Calculated properties

We ran DFT-PBEsol on Co substituting for Si at the (101) twin boundary in C54 TiSi2 (1.24 solute atoms per nm², with a the shortest axis and c the longest) (remark: the functionals differ on the solute's moment) and found that its magnetic moment at the Co solute site is 0.60 μ_B. When cobalt at a Σ3 (112)[1-10] symmetrical tilt grain boundary in face-centered cubic copper (on Cu sites, solute coverage 1.6 atoms/nm²) is calculated with DFT-PBEsol (remark: the solute's site lies off the boundary plane), the magnetic moment at the Co solute site is 1.30 μ_B.